DFT results

Calculations on Rb2Pu3O8(SeO3)2 (space group P-1) with r²SCAN+U yield a heat of formation of -2.19 eV/atom.
With r2SCAN, we obtain for La2Mn2Ge2C (space group C2/m) a heat of formation of -0.61 eV/atom.